DFT-LDA predicts that cubic perovskite lead titanate (optimization started from an orthorhombic Pmmm cell) (remark: doubtful: it includes the strain energy of another functional's geometry) has a relative energy E_rel (reference: P4mm structure) of -6.55 meV atom⁻¹.